compound, space group, method, energy of mixing from PdAg and PtAg in the I41/amd structure [meV/atom]
Pd3PtAg4, C222, RPA@r2SCAN, -7.923